Computed values

crystal, space group, functional, max. atomic-sphere spin moment m_s [μB]
Y₂MnRh₃Ge₄, P-4m2, r2SCAN, 3.65